Calculated properties

PET-OMAD-S (machine-learned potential) predicts that the (100) surface of NaCd2InS4 (I-42m) (15.1 Å film) has a surface energy of 0.6 J/m².
DFT-r2SCAN gives TaTi2NbAl4 (I4/mmm) a formation energy of -0.4 eV per atom.
PET-OMAD-S (machine-learned potential) gives Sn(Cu) in stannite-type Cu2GeTe4Zn (on 1 of 8 sublattice sites) a substitution energy of 1.2 eV.
vdW-DF-cx predicts that the (11-20) Fe5Ge surface (P-3m1, no. 164) (thickness t = 8.0 Å) (remark: doubtful: it includes the strain energy of another functional's geometry) has a surface energy of 2.7 J/m².